Formula; Space group; Case; Functional; Result
tetrataenite (NiFe); -; uniaxial [100] strain of +1.5%; MACE-MPA-0 (machine-learned potential); frequency of the lowest Γ-point optical mode (negative values denote imaginary frequencies) 166.9 cm-1
LuFCl2; C2/c; at p = 12 GPa; r²SCAN; "frequency of the lowest Γ-point optical mode (negative values denote imaginary frequencies) 99.04 cm-1; mean clamped-ion dielectric constant 3.595; long-wavelength refractive index n_∞ averaged over polarisation directions 1.896"
InSb3SeTe5; R3m; -; r2SCAN+D3(BJ); frequency of the lowest Γ-point optical mode (negative values denote imaginary frequencies) 15.94 cm-1
Zr2Ni2AlSb; I-42d; -; GGA-PBEsol; frequency of the lowest Γ-point optical mode (negative values denote imaginary frequencies) 105.4 cm-1
TiOs2Ge; Fm-3m; -; DFT-LDA; frequency of the lowest Γ-point optical mode (negative values denote imaginary frequencies) 188.2 cm-1
Rb3YCl6; R-3; on the lattice of Rb3LaCl6; r²SCAN; frequency of the lowest Γ-point optical mode (negative values denote imaginary frequencies) 51.61 cm-1
3R-WS2; R3m; [1-100]–[11-20] shear strain: +1.5%; GFN1-xTB (tight binding); frequency of the lowest Γ-point optical mode (negative values denote imaginary frequencies) 307.8 cm-1
YHf2Al6; P6/mmm; -; HISS; frequency of the lowest Γ-point optical mode (negative values denote imaginary frequencies) 94.79 cm-1
Cd5STe4; I-4; [001]–[110] shear strain: +2.25%; HSE; frequency of the lowest Γ-point optical mode (negative values denote imaginary frequencies) 43.56 cm-1
Sc3In3GaN7; R3m; -0.5% equibiaxial strain in (0001); r²SCAN; "frequency of the lowest Γ-point optical mode (negative values denote imaginary frequencies) 67.07 cm-1; mean clamped-ion dielectric constant 8.716; long-wavelength refractive index n_∞ averaged over polarisation directions 2.952"
Cu2ZnBr4; P-42m; at p = 4.5 GPa; AM05; frequency of the lowest Γ-point optical mode (negative values denote imaginary frequencies) 33.80 cm-1
SnSiO4; Cmmm; at p = 15 GPa; GGA-PBEsol; "frequency of the lowest Γ-point optical mode (negative values denote imaginary frequencies) 84.61 cm-1; average lattice thermal conductivity at room temperature 38.92 W/(m K); isotropic average of the lattice thermal conductivity tensor at room temperature in the absence of isotopic disorder 40.65 W/(m K)"